Computed values

- SrAu₄Al₈Si (P4mm, #99): r2SCAN 450 nm reflectance 48 %, 550 nm reflectance 32 %, 633 nm reflectance 37 %, 650 nm reflectance 42 %
- ordered Sr₀.₅Ca₀.₅Si₂ (I4̄m2, #119): r2SCAN 450 nm reflectance 39 %, 550 nm reflectance 41 %, 633 nm reflectance 55 %, 650 nm reflectance 58 %